First-principles data

## LiAg2Ge (Fm-3m)
r2SCAN results
electron-phonon interaction constant λ_el-ph: 0.52
percentage of the electron-phonon coupling constant λ from the three lowest branches: 56 %
T_c: 0.67 K
superconducting Tc from anisotropic theory: 0.72 K
McMillan T_c: 0.84 K
Allen–Dynes T_c: 0.86 K